1. amorphous indium zinc oxide (1:1 In:Zn) with one O replaced by N, original O-site coordination: 1 Zn + 2 In at 1.95, 2.05 and 2.11 Å, respectively: DD-PBE0 (remark: a learned potential made the glass; not checked against measurements, and a related check on crystals missed; a single hole may be bound too weakly; one site in one model) effective two-electron correlation energy (U_eff) -0.57 eV
2. C dangling bond (backed by three Si, a C adatom on the hollow site) near the interface of SiO2 on the polar faces of 4H-SiC (model 4), a-SiO₂, 0.4 Å from interface 1 with the Si-terminated (0001) face of 4H-SiC: r²SCAN (remark: one site in one model; the same calculation in HSE06 missed its lab check) U_eff = E(q+1) + E(q−1) − 2E(q) at q = 0 1.87 eV